In-Ga-O in the amorphous phase (In:Ga at. ratio 2:1), O atom (bonded to 3 In and 1 Ga; 2.61 Å from the defect) at an O vacancy holding one H (charge -1; as H on metal; the missing O was bonded to 1 In and 2 Ga; nearest metals Ga at 1.7 Å, Ga at 1.9 Å, In at 1.9 Å, In at 3.2 Å and In at 3.3 Å) | r2SCAN (remark: such values missed their lab check; a learned potential made the glass; it may ionize in a larger cell; metals trap two of the electrons, and in HSE06 such forms are almost never as stable as charge +1) | C_Q(¹⁷O): -3.18 MHz | quadrupolar asymmetry parameter η$_Q$: 0.67
amorphous indium gallium zinc oxide with an atomic ratio of In:Ga:Zn = 2:3:1, O atom (bonded to 2 In, 1 Ga and 1 Zn at 1.87 to 2.30 Å), defect-free, quenched sample 5 | LAK on r²SCAN geometries (remark: such values missed their lab check; a learned potential made the glass) | C_Q(¹⁷O): -2.04 MHz